oxygen interstitial defect in amorphous In-Ga-Zn oxide of metal composition In:Ga:Zn = 1:1:2 (site relaxing to a peroxide at q = 0, d(O–Zn) = 1.96 Å and d(O–In) = 2.16 Å on the first O, d(O–Zn) = 2.00, 2.25 Å on the second) was studied in HISS (remark: a learned potential made the glass; not checked against measurements, and a related check on crystals missed; one site in one model), where its transition level ε(2-/0) measured down from the CBM equals 1.25 eV and its transition level ε(2-/0) measured from the VBM equals 2.22 eV.
the gas-phase dissociation BMe2(OEt)⁺ → BMe2 + OEt⁺ (rearranged) was studied in ωB97M-V//ωB97X-D3(BJ) (remark: not checked against measurements), where its dissociation energy at 0 K equals 2.65 eV.
Within TASK on r2SCAN geometries, B-doped 4H-SiC (P6₃mc, 3.0×10²¹ cm⁻³, 6.25% of Si sites substituted) (neutral dopant in a periodic supercell, hexagonal site with 4 C neighbors, undoped r2SCAN lattice parameters, 3m site symmetry, without SOC) (remark: not checked against measurements; another form is close in energy, and other methods may prefer it) is found to have an E_VBM − E_F of the pure host at equal hole concentration with a homogeneous compensating background charge of 0.345 eV.
Within r2SCAN meta-GGA, a dangling bond on a Ga atom back-bonded to two As and one O, near the interface between Al2O3 and GaAs(001) terminated by Ga (0.8 Å into the GaAs from interface 1, the upper cation-terminated (001) face of GaAs against Al2O3, total charge 0, reaction: Ga-H → bare Ga + H in a nearby bond) (remark: one path at one site in one model; the bonds that change differ from those named; not checked against measurements) is found to have an energy difference between final and initial states, E_f − E_i of 1.46 eV.
a free-standing slab model of the anatase (I41/amd) TiO2 (100) surface containing 8 cation layers (2×1 slab, coverage of 7 H2O per 72 Å² on each face) was studied in r2SCAN on r2SCAN+rVV10 geometries (remark: not checked against measurements; some molecules are loosely bound and turn easily; sensitive to the arrangement of H), where its absolute vacuum-level difference between the two surfaces equals 0.00 eV.
Within r2SCAN+rVV10, the reaction Si-O + H2 → Si-H + H-O of one molecule with one Si-O bond in SiO2 (amorphous) (before reaction, molecule adjacent to a single bond of length 1.62 Å selected for low TS energy, target Si bound to 4 O, departing O bound to 2 Si with a bond angle of 132°) (remark: a learned potential made the glass) is found to have a d(Si–O) between the attacked and leaving atoms of 1.62 Å, a r(Si_attacked–H_mol) for the molecule's attacking atom of 3.51 Å, a H···H distance (attacking atom of the molecule to transferred atom) of 0.75 Å and an interatomic distance between the departing O and the migrating H of 3.25 Å.
Within transition-state theory on PBE0-D3(BJ), the gas-phase reaction Bi(OEt)3 → Bi(OH)(OEt)2 + C2H4 (remark: not checked against measurements) is found to have a log10 of the first-order rate coefficient at the high-pressure limit, in s⁻¹, at 200 °C of -13.8, a log10 of the first-order rate coefficient at the high-pressure limit, in s⁻¹, at 300 °C of -9.0 and a log10 of the first-order rate coefficient at the high-pressure limit, in s⁻¹, at 400 °C of -5.6.
Within LC-ωPBE-D3(BJ)/SMD//B3LYP-D4, Si–O scission (cluster: Si(OSiH3)2(CH3)-OSiH3, model for: low-k SiCOH, etchant: aq. HF with H3O⁺) (direct reaction with 1 M pre-associated etchant without forming an adduct, 3 extra explicit solvent waters) (remark: this method missed its lab check; the change with temperature is unreliable) is found to have a per-bond log10 TST rate (rate in s⁻¹) for 1 M preassociated etchant at T = 80 °C of -1.7.
Within r2SCAN ΔSCF on r2SCAN+rVV10 geometries, a surface Zr atom (bonded to 6 O, and to Cl of the adsorbate; 1.4 Å below the adsorbate-free surface's top heavy atom) beside intact adsorbed SiMe3Cl on clean monoclinic ZrO2(-111) surface (coverage = 0.75/nm2) (remark: its lab check passed, but had no case like this; at best metastable, as a reacted form is lower; less sure for a transition metal in a compound) is found to have a zirconium 3d5/2 core-electron binding energy shift (ΔCEBE) from the same level in the substrate of 0.11 eV, a Zr 3d5/2 BE shift from the substrate line (initial-state part only) of 0.08 eV and a final-state term of ΔE_B(Zr 3d5/2) relative to the substrate peak of 0.03 eV.
Interstitial Cl in Cu (Fm-3m) was studied in r2SCAN + defect scattering theory, where its Δρ_0/c in the dilute limit equals 8.23 μΩ cm per at.%.
Within r2SCAN meta-GGA, an O atom (of a hydroxyl; neighbours Ga at 1.95 Å (which has 5 O), Ga at 1.99 Å (6 O), Zn at 2.38 Å (5 O); H at 0.973 Å; 0.97 Å from the defect) at an O vacancy holding two H (charge +2; as one H on metal and a hydroxyl; the missing O was bonded to 4 In; nearest metals In at 2.0 Å, In at 2.3 Å, In at 2.4 Å, In at 2.7 Å and In at 3.6 Å) in a-InGaZnO (In:Ga:Zn = 2:1:1) (remark: such values missed their lab check; a learned potential made the glass) is found to have a ¹⁷O quadrupole coupling C_Q (eQV_zz/h) of -6.04 MHz and an EFG asymmetry parameter η of 0.54.
cubic silicon (Si) (Fd-3m, No. 227) (under [110] uniaxial compressive stress) was studied in GGA-PBEsol (remark: not checked against measurements), where its theoretical compressive strength at the first true-stress peak equals 18.6 GPa and its engineering compression strain ε_peak corresponding to the peak stress equals 13 %.
Within harmonic transition-state theory on r2SCAN+rVV10//rev-vdW-DF2, the surface reaction SiClOCH(CH2N(CH3)2)(CH3)(ads) → dmap(ads) + SiCl(ads) on δ-Ni2Si(100) (Ni termination, b < a < c) (dmap: 1-dimethylamino-2-propoxide) (remark: the same calculation in rev-vdW-DF2 missed its lab check on barriers; the barrier may be far too high, as the path may not begin at the reactant's lowest pose) is found to have a base-10 logarithm of the forward reaction rate constant in s⁻¹ at 200 °C of 1.8, a base-10 logarithm of the forward reaction rate constant in s⁻¹ at 300 °C of 3.6, a base-10 logarithm of the forward reaction rate constant in s⁻¹ at 400 °C of 4.9 and a log10 of the reverse reaction rate per site in s⁻¹ at unit coverages and 300 °C of 7.6.
The reaction HfCl4 → HfCl3* + Cl* at a full inhibitor layer of trimethoxy(propyl)silane (bound by Si(nPr)(OMe)3 + H* → SiC5H13O2* + CH4O; 2.5 per nm²), less one molecule per cell, on amorphous HfO2 with 6.7×10¹⁴ OH/cm² (1.19 nm² supercell) was studied in rev-vdW-DF2//r2SCAN+rVV10 (remark: not checked against measurements; one patch of a glass that a learned potential made), where its ΔE_rxn (separated reactants → adsorbed products) equals -1.05 eV.
A surface Si atom (bonded to 3 Co and 2 Si, and to F of the adsorbate; 0.1 Å above the adsorbate-free surface's top heavy atom; one of 2 alike) beside reacted SF6 (split into F3S (on Co) and 3 × F (on Si)) on adsorbate-free CoSi2(111) cut to expose an intact Si-Co-Si sandwich layer (coverage = 0.91/nm2) was studied in PBEsol ΔSCF on r2SCAN+rVV10 geometries (remark: its lab check passed, but had no case like this; other products may be lower), where its Si 2p3/2 core-level binding energy relative to E_F (calibrated against one experimental peak) equals 100.19 eV and its silicon 2p3/2 core-electron binding energy shift (ΔCEBE) from the same level in the substrate equals 0.61 eV.
zinc- and germanium-codoped wurtzite AlN, with 12.5% and 12.5% of cation sites occupied, respectively (unstressed single-domain crystal, disorder represented by a single Al36Zn6Ge6N48 quasirandom cell) was studied in r2SCAN meta-GGA (remark: the same calculation in r2SCAN+rVV10 missed its lab check), where its d33 equals 4.1 pm/V, its d31 equals -1.8 pm/V, its d15 equals -2.9 pm/V and its piezoelectric strain coefficient d33,f of a laterally clamped film, along c equals 3.10 pm/V.
Within r2SCAN+rVV10, the reaction WF5* → WF4* + F* (further dissociation; following WF6 → WF5* + F*; the grafted W is bonded to four W of the surface) on bare W(110) (1.13 nm² cell) is found to have a zero-point vibrational energy correction to the barrier height of 0.01 eV and a ZPE contribution to the reaction energy ΔE of 0.00 eV.
Within r2SCAN-D4//PBE0-D3(BJ), the gas-phase reaction [V(NH2)4]2 → 2 V(NH2)4 (remark: not checked against measurements; a ground state's spin is unsure) is found to have a Δ_dissH(298 K) of 75.8 kJ/mol.
N on O's site in amorphous In-Ga-Zn oxide (In:Ga:Zn = 1:3:2) (at an O site originally bonded to Ga at 1.89 Å, Zn at 1.99 Å, Zn at 1.99 Å, Zn at 2.00 Å) was studied in DD-PBE0 (remark: a learned potential made the glass; not checked against measurements, and a related check on crystals missed; a single hole may be bound too weakly; one site in one model), where its transition level ε(0/+) measured down from the CBM equals 1.15 eV, its transition level ε(-/0) measured down from the CBM equals 1.69 eV, its transition level ε(0/+) measured from the VBM equals 2.71 eV and its transition level ε(-/0) measured from the VBM equals 2.17 eV.
A surface Ru atom (bonded to 6 Al and 4 Ru, and to N of the adsorbate; 0.2 Å above the adsorbate-free surface's top heavy atom; one of 2 alike) beside intact adsorbed SiMe2(NMe2)2 on bare RuAl(110) (coverage 1.00 per nm²) was studied in RPBE ΔSCF on r2SCAN+rVV10 geometries (remark: its lab check passed, but had no case like this; its calibration, in a metal, may not carry over), where its Ru 3d5/2 core-level binding energy relative to E_F (calibrated against one experimental peak) equals 278.84 eV.
Within ωB97M-V/C-PCM//B3LYP-D4, germanium Ge-Ge bond oxidation (aqueous, oxidizer H2O2, cluster model GeH2(OH)-GeH3) (microsolvated by 3 additional H2O, c(etchant) = 1 mol/L, oxidation in multiple steps) (remark: this method missed its lab check; the change with temperature is unreliable; ωB97M-V's barriers for Ge and SiGe are far above those from measured etch rates) is found to have a log10 of the per-bond transition state theory rate in s⁻¹ at 80 °C in 1 M etchant of -11.0.
orthorhombic intermetallic SrPtIn4 (Cmcm, No. 63) (r²SCAN geometry, a < c < b setting) was studied in LAK + Boltzmann transport with a constant mean free path (remark: the same calculation in r2SCAN missed its lab check; a component's sign depends on the scattering that is assumed), where its normal Hall coefficient at 295 K (low field along a, negative for n-type conduction) equals 0.132 ×10⁻¹⁰ m³/C, its ordinary R_H (B ∥ b, B → 0, 295 K) equals 0.603 ×10⁻¹⁰ m³/C, its weak-field ordinary Hall constant at 295 K for a c-axis field (positive if hole-like) equals 2.49 ×10⁻¹⁰ m³/C and its direction-averaged ordinary low-field Hall coefficient R_H at 295 K (negative for electrons) equals 1.07 ×10⁻¹⁰ m³/C.
Within HSE06 on r2SCAN geometries, an In atom (bonded to 6 O; 2.54 Å from the defect) at interstitial H (charge +1; as a hydroxyl; nearest metals In at 2.5 Å, In at 2.8 Å, In at 2.9 Å, In at 3.1 Å and In at 3.1 Å) in a-InGaZnO (In:Ga:Zn = 3:1:1) (remark: such values missed their lab check, which had only other elements; a learned potential made the glass) is found to have a C_Q (e²qQ/h) of ¹¹⁵In of 206 MHz.
the surface vacancy on fcc Ir(100) (without surface reconstruction) was studied in RPBE + transition-state theory with r2SCAN vibrations (remark: the same calculation in r2SCAN missed its lab check on pure metals' adatoms), where its log10 of the single-defect diffusivity in cm² s⁻¹ at 300 °C equals -14.3, its log10 of the surface mass-transport diffusion coefficient δD in cm³/s at 100 °C equals -36.6, its log10 of the surface mass-transport diffusion coefficient δD in cm³/s at 300 °C equals -26.8 and its log10 of the surface mass-transport diffusion coefficient δD in cm³/s at 400 °C equals -24.1.
Within r2SCAN-D4//ωB97X-D3(BJ), the gas-phase electron-impact dissociative ionization InH3(AsH3) + e⁻ → InH3⁺ (weakly bound complex) + AsH3 + 2e⁻ (remark: not checked against measurements) is found to have a thermochemical onset at 0 K of 9.83 eV.
Within LAK on r2SCAN geometries, an O atom (bonded to 2 Ga and 1 Zn; 2.57 Å from the defect) at an O vacancy holding two H (charge 0; as two H on metals; the missing O was bonded to 1 In, 1 Ga and 1 Zn; nearest metals Zn at 2.6 Å, In at 2.6 Å, Ga at 2.7 Å, Zn at 2.9 Å and Zn at 3.2 Å) in a-InGaZnO4 at a low density of 5.53 g/cm³ (remark: such values missed their lab check; a learned potential made the glass) is found to have a ¹⁷O quadrupole coupling C_Q (eQV_zz/h) of 4.96 MHz.
Within r2SCAN meta-GGA, Al solute atom at an Ru lattice site, coherent TB on (10-12), in hexagonal ruthenium (Ru) (P6_3/mmc, No. 194) is found to have a Bader charge of Al on the tighter site in the fault plane of 2.12 e, a first-neighbour distance of Al at the tighter site in the fault plane of 2.536 Å, a QTAIM charge of Al at a site remote from the fault of 2.04 e, a nearest-neighbor distance of Al far from the fault of 2.661 Å and a relaxation volume at a bulk-like site far from the fault plane of 0.6 Å^3.
tetragonal (P42/nmc) HfO2 with Mn on 9.38% of the cation sites and compensating vacancies on 4.69% of the O sites (stress-free, one quasi-random Hf29Mn3O61 cell) was studied in r2SCAN+rVV10 (remark: the tetragonal cell is distorted, and is tetragonal only on average), where its Born effective charge Z* of Mn (average) equals 2.55 e, its Born effective charge Z* of Hf (average) equals 5.17 e and its Born effective charge Z* of O (average) equals -2.58 e.
Within LC-ωPBE-D3(BJ)/SMD//B3LYP-D4, the aqueous cleavage of the Si-N bond of Si(OH)3-N(SiH3)2 (a cluster model of silicon nitride) by water (helped by HF) (3 further explicit waters, etchant at 1 mol/L, associative path) (remark: this method missed its lab check; the change with temperature is unreliable; ωB97M-V's Si-N barriers are far below those from measured etch rates) is found to have a log10 of the per-bond transition state theory rate in s⁻¹ at 80 °C in 1 M etchant of -1.4.
polar orthorhombic (Pca21) Hf0.5Zr0.5O2 with Nb on 12.5% of the cation sites and N on 6.25% of the anion sites (stress-free, one quasi-random Hf14Zr14Nb4O60N4 cell, single domain, axis 1 the long one and 3 along the polarization as counted from fluorite) was studied in r2SCAN meta-GGA (remark: not checked against measurements), where its stiffness coefficient C44 equals 89 GPa, its stiffness coefficient C55 equals 86 GPa and its stiffness coefficient C66 equals 124 GPa.
Ge–Si bond oxidation in GeH(SiH3)F-SiH3 (SiGe model cluster) by aqueous HO2⁻ (microsolvated by 3 additional H2O, c(etchant) = 1 mol/L, oxidation in multiple steps) was studied in PBE0-D3(BJ)/SMD//B3LYP-D4 (remark: this method missed its lab check; the vibrations don't confirm a saddle), where its Gibbs energy of the second transition state relative to the separated reactants (Si-O forms and Ge-O breaks, 25 °C) equals 24.9 kJ/mol.
Within rev-vdW-DF2, the surface reaction MoOBr4(a) → MoBr4(a) + O(a) on the Si termination of hexagonal MoSi2(10-11) (remark: this method missed its lab check; only an estimate, as no saddle converged; further bonds break past the saddle) is found to have a transition-state energy relative to the gas-phase reactant of -3.06 eV.